{"compound": "CsCl-type TaMo", "method": "MACE-MPA-0 (machine-learned potential)", "enthalpy of mixing ΔH_mix with respect to pure Im3̄m molybdenum and Im3̄m tantalum [meV/atom]": -191.3}